Computed values

RPBE on rescaled r2SCAN geometries run on Al1 N1 Ti2 [P63/mmc], chlorine trapped by the aluminum vacancy (remark: not checked against measurements) finished: log10 of the vacancies per host atom needed to trap half of the Cl (100 °C) = -49.3, log10 of the vacancies per host atom needed to trap half of the Cl (400 °C) = -27.8, log10 of the vacancies per host atom needed to trap half of the Cl (800 °C) = -17.9
PBEsol on rescaled r2SCAN geometries run on Al1 Ti1 [P4/mmm], chlorine trapped by the aluminum vacancy (remark: not checked against measurements; run without spin, though r2SCAN would give the crystal moments) finished: log10 of the vacancies per host atom needed to trap half of the Cl (100 °C) = -45.0, log10 of the vacancies per host atom needed to trap half of the Cl (400 °C) = -25.3, log10 of the vacancies per host atom needed to trap half of the Cl (800 °C) = -16.2